[DFT-HSE06] orthorhombic AuLi2SCl (Pnma): calculated least direct gap = 3.54 eV
[DFT-r2SCAN] tetragonal IrScH (P4/mmm), element: H: mean binding energy of the H = 0.10 eV per atom, swelling with the H, against the emptied crystal = 8.3 %, energy above rivals with all the H removed = -122 meV per atom, size of the swelling with its H = 8.3 %, mean binding energy of H = 0.10 eV